DFT results

1. triclinic Mn2NaO4 [P-1]: r²SCAN+U average volume per atom 11.7 Å3/atom
2. orthorhombic Cu2Pt3Sr [Cmmm]: r2SCAN ρ 12.70 g/cm3, decomposition energy ΔE_d (compound minus competing phases) 118 meV/atom, cohesion energy 4.91 eV atom⁻¹, total density of states (TDOS) at E_F 0.50 per eV per atom
3. hexagonal Ag6Ba2K [P6/mmm]: r2SCAN ΔE_f -0.16 eV atom⁻¹
4. tetragonal Ca2FeO4 [I4/mmm]: r²SCAN+U magnetic moment 0.57 Bohr magnetons per atom
5. Cs8O [Fm-3m]: r2SCAN ΔE_f -0.35 eV atom⁻¹
6. hexagonal BBiO3 [P6_322]: r2SCAN ρ 6.77 g/cm3, decomposition energy ΔE_d (compound minus competing phases) 29 meV/atom, cohesion energy 5.32 eV atom⁻¹
7. orthorhombic F7KMnZr [Cmcm]: r²SCAN+U calculated minimum direct band gap 4.64 eV
8. rocksalt SSc: PBE ρ 3.60 g/cm3, cohesion energy 5.48 eV atom⁻¹, total density of states (TDOS) at E_F 0.54 per eV per atom; vs experiment: density 3.66 g/cm³ (NaCl type, 298 K)
9. NaBH4 [P42/nmc]: PBE magnetic moment 0.00 Bohr magnetons per atom
10. perovskite NaO3Sb: PBE ΔE_f -1.50 eV atom⁻¹
11. monoclinic CoF4Fe2O2 [P2_1/c]: r²SCAN+U max. atomic moment 3.84 μB, saturation magnetic polarisation J_s 0.00 T, energy of the lowest non-ferromagnetic order relative to the ferromagnetic state -151 meV per magnetic atom
12. Ir3Se8 [R-3]: r2SCAN ρ 9.22 g/cm3, decomposition energy ΔE_d (compound minus competing phases) -14 meV/atom, cohesion energy 4.14 eV atom⁻¹, total density of states (TDOS) at E_F 0.38 per eV per atom
13. PuCoC2 [Amm2]: r2SCAN average volume per atom 12.3 Å3/atom
14. tetragonal La2MgSn2 [P4/mbm]: r2SCAN magnetic moment 0.00 Bohr magnetons per atom
15. CuNiF5 [Cc]: r²SCAN+U max. atomic moment 1.66 μB, saturation magnetic polarisation J_s 0.00 T, energy of the lowest non-ferromagnetic order relative to the ferromagnetic state -55 meV per magnetic atom
16. rhombohedral NaNi2Sb2Ta [R3m]: PBEsol magnetic moment 0.00 Bohr magnetons per atom
17. orthorhombic AuCs2CuO2 [Fmmm]: HSE06, on r²SCAN's cells dE_g/dP (HSE06) -40.0 meV per GPa
18. tetragonal CuKMnS2 [I-4m2]: r²SCAN linear response, mean field Néel temperature in the mean-field approximation (linear response) 588 K
19. tetragonal ClF3Sn [P4/nmm]: r²SCAN+rVV10 average volume per atom 18.1 Å3/atom
20. Ca2CuFeO4 [P21/c]: a learned potential, which relaxed it where DFT didn't volume of the structure optimised with an ML potential alone 13.66 Å3/atom, formation energy of the structure optimised solely with a machine-learnt potential -2.206 eV atom⁻¹, energy above hull after MLIP-only relaxation 117 meV/atom
21. MgHgF3 [R-3m]: r²SCANh calculated band gap 2.82 eV
22. orthorhombic AgAs3Li4Mn2 [Imm2]: HSE06 max. atomic moment 4.28 μB, saturation magnetic polarisation J_s 0.00 T, energy of the lowest non-ferromagnetic order relative to the ferromagnetic state -296 meV per magnetic atom
23. monoclinic Sc3Si4TiV [P2_1]: PBE ΔE_f -0.74 eV atom⁻¹
24. monoclinic Al2LuSbTe6 [Pm]: r²SCAN+D3 ΔE_f -0.64 eV atom⁻¹
25. orthorhombic Cu2Se4SiZn [Pmn2_1]: HSEsol ΔE_f -0.56 eV atom⁻¹
26. SrMgSn [Pnma]: r2SCAN ΔE_f -0.67 eV atom⁻¹
27. trigonal AsCa2H [P-3m1]: PBE average volume per atom 25.5 Å3/atom
28. monoclinic FeO4Sb [P2/c]: r²SCAN+U ρ 6.12 g/cm3; vs experiment: FeO4Sb (rutile, P42/mnm): density 6 g/cm³ (powder)
29. tetragonal As4CdGa2Ge [I-42m]: r²SCAN+rVV10 average volume per atom 23.7 Å3/atom
30. monoclinic Cl4V [P2/m]: r²SCAN+rVV10 calculated minimum direct band gap 1.11 eV
31. MgMnH3 [Pm-3m]: r2SCAN ρ 3.82 g/cm3, decomposition energy ΔE_d (compound minus competing phases) 153 meV/atom, cohesion energy 2.46 eV atom⁻¹
32. TiSnS3 [Pnma]: PBEsol fully quasi-harmonic average linear thermal expansivity at 300 K using the PBEsol functional 21.3 10⁻⁶/K, proportion of the expansion from γ > 0 modes offset by γ < 0 modes at 300 K in PBEsol 3 %